Simulation summary

C₂H₄ on clean NiAl(110), not dissociated, surface concentration 1.08E14 cm-2
functional: rev-vdW-DF2
remark: the same calculation in r2SCAN+rVV10 missed its lab check
adsorption energy E_ads (negative = exothermic): -0.49 eV

V(NMe2)4 adsorbed on hydroxylated α-Al2O3(0001), with 15.3 bridging OH per nm², not dissociated, surface concentration 0.73E14 cm-2
functional: r²SCAN+rVV10
remark: not checked against measurements
adsorption energy E_ads (negative = exothermic): -0.81 eV

aniline adsorbed on bare monoclinic ZrO2(-111), coverage 0.75 per nm², intact
functional: rev-vdW-DF2//r²SCAN+rVV10
adsorption energy E_ads (negative = exothermic): -1.46 eV

Rh(CH2CHCH2)3 adsorbed on Rh(211)
functional: rev-vdW-DF2
remark: this method missed its lab check; some starts fell apart, so it may be short-lived
E_ads (negative if bound): -4.30 eV
ΔE_f (vs. Rh(s), CH₄(g), H₂(g)): 6.14 eV

adsorbed FNO on alpha-cristobalite SiO₂(101), 4.9 single SiOH/nm², not dissociated, surface concentration 0.61E14 cm-2
functional: r²SCAN+rVV10 in VASP
remark: this method missed its lab check
adsorption energy E_ads (negative = exothermic): -0.54 eV

atomic O adsorbed on β-Si3N4(0001) with 6.0 F and 6.0 NH per nm², surface coverage 0.67 /nm²
functional: r²SCAN+rVV10
remark: not checked against measurements; a bond of the surface opens
adsorption energy E_ads (negative = exothermic): -2.44 eV
adsorption energy relative to ½ O₂: 0.39 eV

1,2,4-triazole adsorbed on hydroxylated monoclinic HfO2(-111), with 2.3 terminal OH and 2.3 bridging OH per nm², not dissociated, surface concentration 0.76E14 cm-2
functional: r²SCAN+rVV10
remark: not checked against measurements
adsorption energy E_ads (negative = exothermic): -1.66 eV

SiBr₃I adsorbed on the Si-terminated (101̄1) surface of hexagonal MoSi₂
functional: r²SCAN+rVV10//rev-vdW-DF2
remark: the same calculation in rev-vdW-DF2 missed its lab check
E_ads (negative if bound): -0.62 eV
E_form using HBr, SiH₄, HI and H₂ gases as references: -3.65 eV

SF₄ adsorbed on Ru(0001) precovered with 1 ML H in fcc hollows, not dissociated, surface concentration 0.99E14 cm-2
functional: r²SCAN+rVV10
remark: not checked against measurements
adsorption energy E_ads (negative = exothermic): -0.33 eV

CH3CH(CH3)CH3 adsorbed on Si-terminated tetragonal WSi2(112)
functional: r²SCAN+rVV10//rev-vdW-DF2
remark: the same calculation in rev-vdW-DF2 missed its lab check
E_ads (negative if bound): -0.41 eV
E_form using CH₄ gas and H₂ gas as references: 1.75 eV

CH₃C(O)CHCCH₂/Mo(321)
functional: optB88-vdW//rev-vdW-DF2
remark: the same calculation in rev-vdW-DF2 missed its lab check
E_ads (negative if bound): -4.47 eV
ΔE_form with CH₄, H₂O and H₂ gases as the energy reference: 2.67 eV

ZrCl₄ adsorption on OH- and H-covered Si(100)-2×1, one OH and one H per dimer, all OH on the same side of the row, not dissociated, surface concentration 0.85E14 cm-2
functional: CCSD(T)-corrected RPA+rSE//r²SCAN+rVV10
remark: not checked against measurements
adsorption energy E_ads (negative = exothermic): -1.35 eV

TiCl₃ adsorbed on the N/Ti termination of TiN(100)
functional: r²SCAN+rVV10//rev-vdW-DF2
remark: the same calculation in rev-vdW-DF2 missed its lab check
E_ads (negative if bound): -3.58 eV
ΔE_f (vs. Ti(s), HCl(g), H₂(g)): -6.62 eV

EtI adsorbed on 4H-SiC(0001), with one OH on each top Si atom, coverage 1.02 per nm², intact
functional: ωB97M-V//r²SCAN+rVV10
remark: not checked against measurements; an idealized termination
adsorption energy E_ads (negative = exothermic): -0.41 eV

Sn(NMe2)4 adsorbed on Ir(111), with a quarter layer of O in fcc hollows (2×2), not dissociated, surface concentration 0.98E14 cm-2
functional: r²SCAN+rVV10
remark: not checked against measurements; partly dissociated, with a bond stretched by over 18%
adsorption energy E_ads (negative = exothermic): -3.60 eV

dicobalt hexacarbonyl tert-butylacetylene adsorbed on bare Cu(111), coverage 0.67 per nm², intact
functional: rev-vdW-DF2
remark: the same calculation in r2SCAN+rVV10 missed its lab check; partly dissociated, with a bond stretched by over 18%
adsorption energy E_ads (negative = exothermic): -1.48 eV

MoF6 adsorbed on a free monolayer of MoS2, coverage 0.72 per nm², intact
functional: rev-vdW-DF2//r²SCAN+rVV10
remark: not checked against measurements; the gap nearly closes, so it's sensitive to the cell and method
adsorption energy E_ads (negative = exothermic): -0.28 eV